* AgCaAs (space group #189): r2SCAN meta-GGA colour CIELAB (L*) 69, colour CIELAB (a*) -1, colour CIELAB (b*) -8, colour CIELAB (C*) 8
* ordered HfRhCuIn0.5Al0.5 (space group #115): r2SCAN meta-GGA colour CIELAB (L*) 66, colour CIELAB (a*) 9, colour CIELAB (b*) -13, colour CIELAB (C*) 16
* Sc8As3SeS4 (space group #166): r2SCAN meta-GGA colour CIELAB (L*) 56, colour CIELAB (a*) -4, colour CIELAB (b*) -3, colour CIELAB (C*) 5
* AlSc6As2 (space group #189): r2SCAN meta-GGA colour CIELAB (L*) 73, colour CIELAB (a*) 4, colour CIELAB (b*) 11, colour CIELAB (C*) 12